Calculated properties

[LDA] NbWS3Se in P3m1, P substituting for Se (site 1 of 2), 12.5% P (remark: doubtful: the cells may differ in a second way, such as a distortion that only some of them made, so their differences needn't come from the stated change): density of electronic states g(E) within roughly 0.4 eV on either side of the Fermi level = 0.472 states/eV per atom